Computed values

gaseous SnF4(PMe3), name: tetrafluoro(trimethylphosphine)tin | ωB97X-D3(BJ) | widest F–Sn–P angle: 180 degrees